First-principles data

We ran r²SCANh on a neutral iron-on-lanthanum antisite defect (Fe(La)) in NaLa2FeO6 [R-3] (30-atom host supercell) and found that its calculated widest gap in the density of states around E_F is 2.345 eV, its calculated ε(lowest unoccupied) − ε(highest occupied) is 2.345 eV, its net magnetic moment of the simulation cell (spin only) is 14 Bohr magnetons and its max. atomic spin moment m_s is 4.083 Bohr magnetons.

We ran HISS on ordered PbS0.125Te0.875 [P-1] and found that its calculated widest gap in the density of states around E_F is 1.142 eV and its calculated ε(lowest unoccupied) − ε(highest occupied) is 1.142 eV.

We ran hybrid DFT (HSE06) on a phosphorus atom occupying a gallium lattice site (P(Ga)) (6-fold site) in Ca2Ga2O5 [Ima2] (1/8 substitution) and found that its calculated widest gap in the density of states around E_F is 2.743 eV and its calculated ε(lowest unoccupied) − ε(highest occupied) is 2.743 eV.

When a fluorine atom occupying an oxygen lattice site (F(O)) (1-fold site) in BaH5O3Br [P4/nmm] (1/12 substitution) is calculated with HSE06+D3(BJ), the calculated widest gap in the density of states around E_F is 5.412 eV and the calculated ε(lowest unoccupied) − ε(highest occupied) is 0.000 eV.